Simulation summary

According to r2SCAN+rVV10, GeRu2O7 (P21/c, No. 14) has a V/N of 10 A^3/atom. At the r2SCAN+U level, YTiF6 (P-1) shows a V/N of 17 A^3/atom.